First-principles data

formula	space group	system	theory	density of states within about 0.4 eV of the Fermi level [states/eV per atom]
NbTaVC3	P3m1	Hf on the vanadium site (site 1 of 2), 25% Hf	HSEsol	0.277
GaIn9Mg2	P4/mmm	-	r2SCAN+rVV10	0.384